DFT results

Ag3C (P6322), on the lattice of Pd3C / DFT-LDA / density of states within about 0.2 eV of the Fermi energy: 0.614 states/eV per atom
Hf2 S5 Se1 V1 (#8), P = 2 GPa / r2SCAN+rVV10 / density of states within about 0.2 eV of the Fermi energy: 0.236 states/eV per atom / spin polarisation near the Fermi level: 88.99 % / maximum local spin moment: 1.206 μ_B
Co1 Ga1 Ru1 Ta1 (#216), -1% (111) biaxial strain / OFR2 / density of states within about 0.2 eV of the Fermi energy: 0.370 states/eV per atom / ⟨v_F⟩: 3.327 10⁵ m/s / spin polarisation near the Fermi level: 98.64 % / maximum local spin moment: 0.912 μ_B / strain energy: 4.211 meV per atom / mean in-plane stress σ_∥ (positive = tensile): -4.431 GPa
Ti2Cu3Ga (Cmmm) / GGA-PBEsol / density of states within about 0.2 eV of the Fermi energy: 1.026 states/eV per atom / spin polarisation near the Fermi level: 14.72 % / G_H: 39.88 GPa / Young's modulus (Voigt–Reuss–Hill average): 109.0 GPa / maximum local spin moment: 0.600 μ_B / ν (Hill average): 0.366
Bi1 La1 (#123), P = 6 GPa / r2SCAN meta-GGA / density of states within about 0.2 eV of the Fermi energy: 0.375 states/eV per atom
Co4 Ge1 Mn2 Si1 (#123) / WC / density of states within about 0.2 eV of the Fermi energy: 0.314 states/eV per atom / spin polarisation near the Fermi level: 99.11 % / maximum local spin moment: 2.991 μ_B
FePd2Rh (I-4m2) / r2SCAN meta-GGA / density of states within about 0.2 eV of the Fermi energy: 0.904 states/eV per atom / ⟨v_F⟩: 2.939 10⁵ m/s / spin polarisation near the Fermi level: -42.56 % / maximum local spin moment: 3.439 μ_B
Ta5 W3 (#155), uniaxially strained by -1% along [0001] / vdW-DF-C09 / density of states within about 0.2 eV of the Fermi energy: 1.042 states/eV per atom